DFT results

optB88-vdW//rev-vdW-DF2 gives the reaction Ru(cyclo[CH2CHCHCHCHCH])* → Ru* + cyclo[CH2CHCHCHCHCH]* on Ru/Si-terminated CsCl-type RuSi(110) (remark: this method puts whole depositions too far uphill) an energy change of the surface reaction, each species adsorbed on its own of 1.13 eV.